Computed values

Within GGA-PBE, dolomite-type MgCdC2O6 (space group R-3) is found to have a theoretical VBM–CBM gap of 3.6 eV.
Within GGA-PBEsol, TaTi2C3 (space group P-3m1) (cell parameters taken from ZrTi2C3) is found to have a theoretical VBM–CBM gap of 0.0 eV.